First-principles data

1. 4H-SiC (No. 186), pair made of a substitutional N impurity at the C site and O in an interstitial position, ground-state configuration in each charge state: HSE (remark: not checked against measurements) trace of the relaxation volume tensor for q = +1, E_F at the VBM 6.8 Å3, relaxation volume at charge +1, Fermi level at the bottom of the conduction band 7.1 Å3, formation energy shift per percent of tensile biaxial (001) strain, q = +1, at E_F = E_V -324 meV/%, dE_f/dε for uniaxial stress ∥ [100] (ε > 0 in tension, q = +1, E_F = E_VBM, min. over orientations) -199 meV/%, maximum strain derivative of the defect formation energy over orientations, uniaxial tension along [100], charge state +1, Fermi level at the VBM 14 meV/%
2. monoclinic HfO2 (P21/c), interstitial H next to interstitial H, in its lowest form at each charge: DD-r²SCAN (remark: the pair may not be bound; not checked against measurements) trace of the relaxation volume tensor for q = +2, E_F at the VBM -0.4 Å3, relaxation volume at charge +2, Fermi level at the bottom of the conduction band 2.1 Å3, formation energy shift per percent of tensile biaxial (001) strain, q = +2, at E_F = E_V -77 meV/%, strain derivative of the defect formation energy under uniaxial tension along [100], charge state +2, Fermi level at the VBM 60 meV/%
3. diamond cubic Si (No. 227), substitutional Ti dopant, ground-state configuration in each charge state: DD-r²SCAN relaxation volume in charge state 0 9.3 Å3, rate of change of formation energy with (001) in-plane biaxial tensile strain at charge 0 -73 meV/%, dE_f/dε (uniaxial stress ∥ [110], tensile ε > 0, q = 0) -34 meV/%